Q: What does DFT (r2SCAN) give for BeTe in F-43m (in shear on (111) along [1-10], other stresses relaxed) (remark: on a k-mesh that may miss the band edges)?
A: The computed energy gap Eg at a shearing strain of 0% is 2.38 eV, the computed energy gap Eg at a shearing strain of 1.4% is 2.28 eV, the computed energy gap Eg at a shearing strain of 3.5% is 2.14 eV, the computed energy gap Eg at a shearing strain of 7% is 1.90 eV, the computed energy gap Eg at a shearing strain of 10.5% is 1.66 eV and the computed energy gap Eg at a shearing strain of 14% is 1.41 eV.

Q: What does HSE06 on r2SCAN geometries give for InP (indium phosphide) in P6₃mc, no. 186 (WZ, [0001] tension, other σij = 0) (remark: on a coarse k-mesh that may miss the band edges)?
A: The band gap at the r2SCAN maximum stress is 0.18 eV.

Q: What does DFT (r2SCAN) give for BAs (boron arsenide) in F4̄3m, no. 216 (under equibiaxial tensile strain in the (100) plane, relaxed along the normal) (remark: on a coarse k-mesh that may miss the band edges)?
A: The band gap at the r2SCAN maximum stress is 0.00 eV.

Q: What does HSE06 on r2SCAN geometries give for an ordered alloy formed by replacing 1 out of every 8 N atoms with Bi in AlN (aluminum nitride) in P6₃mc, no. 186 (WZ structure, P3m1 Al₈N₇Bi cell, charge state q = 0, (101̄0)[1̄21̄0] shear loading, other σij = 0) (remark: on a coarse k-mesh that may miss the band edges)?
A: The Eg at the highest stress reached in r2SCAN (highest filled to lowest empty state, 0 if the impurity supplies carriers) is 1.19 eV.

Q: What does DFT (r2SCAN) give for AlP (aluminum phosphide) in F4̄3m, no. 216 (under (111)[1̄1̄2] shear, all other stress components relaxed) (remark: on a k-mesh that may miss the band edges; past the first instability in r2SCAN)?
A: The computed energy gap Eg at a shearing strain of 28% is 0.12 eV, the computed energy gap Eg at a shearing strain of 31.5% is 0.00 eV, the computed energy gap Eg at a shearing strain of 32.9% is 0.00 eV, the computed energy gap Eg at a shearing strain of 35% is 0.00 eV and the computed energy gap Eg at a shearing strain of 38.5% is 0.00 eV.

Task: estimate the DFT (r2SCAN) result for cleavage fracture on (111) planes in PbS (lead sulfide) in Fm3̄m, no. 225 (cleavage between adjacent Pb and S planes spaced 1.73 Å apart) (remark: may depend on the slab's thickness; on a k-mesh that may miss the band edges).
Answer: computed Eg in the large-separation limit of rigid cleavage 0.00 eV

Task: estimate the DFT (r2SCAN) result for AlAs in F-43m (in shear on (110) along [001], other stresses relaxed) (remark: on a coarse k-mesh that may miss the band edges).
Answer: band gap at the r2SCAN maximum stress 0.00 eV

Task: estimate the DFT (r2SCAN) result for GaSb (gallium antimonide) in F4̄3m, no. 216 (uniaxial strain εzz, z ⊥ (110), εxx = εyy = εxy = 0) (remark: on a k-mesh that may miss the band edges).
Answer: computed E_gap (tensile strain = 15%) 0.00 eV, computed E_gap (tensile strain = 18%) 0.00 eV, computed E_gap (tensile strain = 21%) 0.00 eV, computed E_gap (tensile strain = 24%) 0.00 eV, computed E_gap (tensile strain = 27%) 0.00 eV and computed E_gap (tensile strain = 30%) 0.00 eV

Task: estimate the HSE06 on r2SCAN geometries result for In₂O₃ (indium oxide) in Ia3̄, no. 206 (bixbyite structure, shear on (011) along [100], other stress components relaxed) (remark: on a coarse k-mesh that may miss the band edges).
Answer: band gap at the r2SCAN maximum stress 2.09 eV

Task: estimate the HSE06 on r2SCAN geometries result for ZnO (zinc oxide) in P6₃mc, no. 186 (wurtzite-type, uniaxial tension along [21̄1̄0] superimposed on a constant 8 GPa hydrostatic pressure, other stresses relaxed, stress and strain excluding the hydrostatic preload) (remark: on a coarse k-mesh that may miss the band edges).
Answer: band gap at the r2SCAN maximum stress 2.63 eV

Q: What does HSE06 on r2SCAN geometries give for SiC (silicon carbide) in F4̄3m, no. 216 (uniaxial strain εzz, z ⊥ (110), εxx = εyy = εxy = 0) (remark: on a coarse k-mesh that may miss the band edges)?
A: The band gap at the r2SCAN maximum stress is 0.95 eV.

Task: estimate the DFT (r2SCAN) result for cleavage fracture on (101) planes in TiO₂ (titanium dioxide) in I4₁/amd, no. 141 (anatase polymorph, O/O terminations, fracture plane between atomic planes 1.18 Å apart) (remark: on a k-mesh that may miss the band edges).
Answer: computed band-gap energy at an unrelaxed cleavage opening of 0.15 Å 2.56 eV, computed band-gap energy at an unrelaxed cleavage opening of 0.3 Å 2.51 eV, computed band-gap energy at an unrelaxed cleavage opening of 0.38 Å 2.49 eV, computed band-gap energy at an unrelaxed cleavage opening of 0.45 Å 2.46 eV, computed band-gap energy at an unrelaxed cleavage opening of 0.6 Å 2.42 eV and computed band-gap energy at an unrelaxed cleavage opening of 0.8 Å 2.37 eV

Q: What does HSE06 on r2SCAN geometries give for BN in P63mc (wurtzite structure, in tension along [10-10], other stresses relaxed) (remark: on a coarse k-mesh that may miss the band edges)?
A: The band gap at the r2SCAN maximum stress is 6.39 eV.

Q: What does HSE06 on r2SCAN geometries give for GaN (gallium nitride) in F4̄3m, no. 216 (tensile loading in the [111] direction, uniaxial stress state) (remark: on a coarse k-mesh that may miss the band edges)?
A: The band gap at the r2SCAN maximum stress is 1.62 eV.

Task: estimate the DFT (r2SCAN) result for cleavage fracture on (110) planes in Si₂N₂O (disilicon dinitride oxide) in Cmc2₁, no. 36 (sinoite structure (c < b < a), 1.47 Å interplanar spacing at the cut, N/N terminations) (remark: on a k-mesh that may miss the band edges).
Answer: computed band-gap energy at an unrelaxed cleavage opening of 0.15 Å 5.59 eV, computed band-gap energy at an unrelaxed cleavage opening of 0.3 Å 5.47 eV, computed band-gap energy at an unrelaxed cleavage opening of 0.45 Å 5.21 eV, computed band-gap energy at an unrelaxed cleavage opening of 0.6 Å 4.72 eV, computed band-gap energy at an unrelaxed cleavage opening of 0.8 Å 3.79 eV and computed band-gap energy at an unrelaxed cleavage opening of 1.05 Å 2.91 eV

Task: estimate the r2SCAN+rVV10 result for cleavage fracture on (001) planes in P (phosphorus) in Cmce, no. 64 (black phosphorus structure type, a < c < b, d = 0.76 Å between the atomic planes at the cleavage) (remark: on a k-mesh that may miss the band edges).
Answer: computed band-gap energy at an unrelaxed cleavage opening of 0.15 Å 0.02 eV, computed band-gap energy at an unrelaxed cleavage opening of 0.3 Å 0.04 eV, computed band-gap energy at an unrelaxed cleavage opening of 0.45 Å 0.00 eV, computed band-gap energy at an unrelaxed cleavage opening of 0.6 Å 0.00 eV, computed band-gap energy at an unrelaxed cleavage opening of 0.75 Å 0.00 eV and computed band-gap energy at an unrelaxed cleavage opening of 0.8 Å 0.00 eV

Q: What does DFT (r2SCAN) give for an ordered alloy formed by replacing 1 out of every 16 Ge atoms with C in Ge (germanium) in Fd3̄m, no. 227 (neutral Ge₁₅C supercell, space group F4̄3m, uniaxial tension along [111], all other stress components relaxed) (remark: on a k-mesh that may miss the band edges)?
A: The computed bandgap between the highest occupied and lowest unoccupied states when strained 12.5% in tension (zero if the guest species contributes free carriers) is 0.00 eV, the computed bandgap between the highest occupied and lowest unoccupied states when strained 15% in tension (zero if the guest species contributes free carriers) is 0.00 eV, the computed bandgap between the highest occupied and lowest unoccupied states when strained 17.5% in tension (zero if the guest species contributes free carriers) is 0.00 eV and the computed bandgap between the highest occupied and lowest unoccupied states when strained 20% in tension (zero if the guest species contributes free carriers) is 0.00 eV.

Task: estimate the DFT (r2SCAN) result for (011̄2) cleavage through a layer of substitutional Ca on Al sites in Al₂O₃ (alumina) in R3̄c, no. 167 (corundum-type structure, 2.05 Ca per nm² or 1 per 2 primitive cells of the plane, neutral cell, cut between atomic planes 1.35 Å apart, with O outermost on both sides) (remark: on a k-mesh that may miss the band edges).
Answer: computed band-gap energy at an unrelaxed cleavage opening of 2.2 Å 0.11 eV

Q: What does HSE06 on r2SCAN geometries give for ZrO₂ (zirconia) in P2₁/c, no. 14 (baddeleyite-type, a < b < c setting, β = 99°, fully relaxed uniaxial tension in the [010] direction) (remark: on a coarse k-mesh that may miss the band edges)?
A: The band gap at the r2SCAN maximum stress is 4.88 eV.

Q: What does HSE06 on r2SCAN+rVV10 geometries give for WS₂ (tungsten disulfide) in P6₃/mmc, no. 194 (2H polytype, [101̄0] uniaxial tension, all other stress components zero) (remark: on a coarse k-mesh that may miss the band edges)?
A: The electronic gap at the ideal-strength point (r2SCAN+rVV10) is 0.97 eV.

Task: estimate the HSE06 on r2SCAN geometries result for GeTe in R3m (polar rhombohedral structure, in tension along [10-11], other stresses relaxed) (remark: on a coarse k-mesh that may miss the band edges).
Answer: band gap at the r2SCAN maximum stress 0.62 eV